B2 Ru1 Ti2 (P4/mbm, no. 127), point defect V_Ti (q = 0), 30-atom cell
functional: r²SCAN
density of states within about 0.4 eV of the Fermi energy: 0.311 states/eV per atom

Al5 Co2 Ta1 (I4/mmm, no. 139), point defect V_Co (q = 0), 40-atom cell
functional: GGA-PBEsol
density of states within about 0.4 eV of the Fermi energy: 0.340 states/eV per atom

Al2 Co2 Cu2 Hf1 Ti1 (P-4m2, no. 115), point defect Al_Cu (q = 0), 32-atom cell
functional: optPBE-vdW
density of states within about 0.4 eV of the Fermi energy: 0.672 states/eV per atom

HfTiIr4Zn2 (P4/mmm)
functional: GGA-PBEsol
remark: doubtful
density of states within about 0.4 eV of the Fermi energy: 0.208 states/eV per atom

ScIrO4 (P21/c), (010) surface, 7.6 Å film
functional: HISS+SOC
remark: doubtful
calculated VBM–CBM gap: 1.3 eV

Co1 Hf1 Ru1 Sc1 (F-43m, no. 216)
functional: LDA (VWN)
density of states within about 0.4 eV of the Fermi energy: 0.497 states/eV per atom

Pt1 Sc6 Te2 (P31m, no. 157), point defect N_i (q = 0), 27-atom cell
functional: HSE
density of states within about 0.4 eV of the Fermi energy: 0.664 states/eV per atom

(110)-oriented Hf2 Mo1 Pd1 surface (P4/mmm, no. 123), 9.3 Å film
functional: LDA
density of states within about 0.2 eV of the Fermi energy: 1.101 states/eV per atom

VSiO3 (C2/c)
functional: r²SCAN
remark: not the ground state
volume: 11 A^3/atom

Cs3TaO4 (I-42m), (100) surface, 6.1 Å film
functional: HSE12s
calculated minimum direct energy gap: 4.106 eV

Se4 Ti1 Zr1 (P2/m, no. 10), point defect Ga_Ti, 1 in 4
functional: HSE
density of states within about 0.4 eV of the Fermi energy: 0.202 states/eV per atom

(111)-oriented CmO2 surface (Fm-3m, no. 225), 9.3 Å film
functional: GGA-PBEsol
largest on-site spin moment: 5.756 Bohr magnetons

Si1 V5 (Cmmm, no. 65)
functional: r²SCAN
enthalpy of formation: -0.3 eV/atom

Al3 Ru6 Ta2 Ti1 (P-3m1, no. 164), point defect V_Ta (q = 0), 36-atom cell, from the pure elements
functional: GGA-PBEsol
ΔEf: 5.3 eV

(100)-oriented Dy1 Ge2 Mn2 surface (I4/mmm, no. 139), 7.8 Å film
functional: GGA-PBEsol
specific surface energy: 1.9 J/m^2

(11-20)-oriented F6 Mo1 Zn1 surface (R-3, no. 148), 10.4 Å film
functional: HSE
conduction band minimum below the vacuum level: 5.8 eV